Simulation summary

We ran r2SCAN meta-GGA on an N dangling bond (backed by two Si and one Al) near the interface of Si3N4 on the polar faces of Al0.25Ga0.75N (1.2 Å into the amorphous Si3N4 from interface 1, the metal face, (0001), of Al0.25Ga0.75N against Si3N4, total charge 0, reaction: N-H + H′2 → N-H′ + HH′) (remark: one path at one site in one model; an end point may not be fully relaxed; the path dips below its end; not checked against measurements) and found that its final-state energy minus the summed energies of the separate neutral passivated site and gas-phase H₂ molecule is 1.23 eV.